Calculated properties

Compound, Space group, Case, Method, Remark, Result, measured
In2SSe2, Imm2, -, LDA, doubtful: it includes the strain energy of another functional's geometry, formation energy -0.50 eV/atom, -
ordered Cd0.8Mg0.2S0.8Se0.2, R3m, -, r²SCAN+D3(BJ), -, computed band gap 1.39 eV, -
layered NbLiO2, -, -, PBEsol, -, lowest optical phonon at the zone centre (negative if imaginary) 70.55 cm⁻¹; mean lattice thermal conductivity at 300 K 22.74 W/(m K); lattice thermal conductivity across the c axis at 300 K 31.52 W/(m K); lattice thermal conductivity along the c axis at 300 K 5.191 W/(m K); mean lattice thermal conductivity at 300 K with a single isotope of each element 23.12 W/(m K), -
chalcopyrite GaAgSe2, I-42d, uniaxial strain ∥ [110]: +2.4%, evGW0@r²SCAN, -, computed smallest direct gap 1.381 eV, unstrained GaAgSe2 (I-42d): band gap 1.83 eV